C5H10 [P21/c] was studied in r2SCAN+rVV10, where its enthalpy of formation equals -0.16 eV per atom.